Q: What does DFT (PBEsol) give for a single Sn adatom at a B step (with a triangular microfacet) of Pd(111) (remark: the same calculation in r2SCAN+rVV10 missed its lab check on metal adatoms; the program warned about an electronic state)?
A: The adatom adsorption energy at the lower step edge, referenced to the isolated atom (negative if bound) is -6.058 eV.

Task: estimate the r2SCAN+rVV10 result for the isolated Zn adatom on Rh(111) at an A step (square microfacet) (remark: this method missed its lab check on metal adatoms; the slab's magnetism may be an artefact).
Answer: adatom adsorption energy at the lower step edge, referenced to the isolated atom (negative if bound) -3.045 eV

Q: What does r2SCAN+rVV10 give for one Zn adatom at the triangular-microfaceted B step of the Ag(111) surface (remark: this method missed its lab check on metal adatoms)?
A: The adatom adsorption energy at the lower step edge, referenced to the isolated atom (negative if bound) is -1.719 eV.

Q: What does r2SCAN+rVV10 give for a single Hf adatom at a close-packed step of Ir(100) (remark: this method missed its lab check on metal adatoms)?
A: The adatom adsorption energy at the lower step edge, referenced to the isolated atom (negative if bound) is -9.739 eV.